Computed values

## Mg0.375Cu0.625WO4 (space group P2/c), random alloy
r2SCAN results
remark: The cell didn't keep the structure that is given, since it was strained by 5%, so its values are those of a distorted form
⟨Mg–O⟩ bond length: 2.11 Å
⟨Cu–O⟩ bond length: 2.10 Å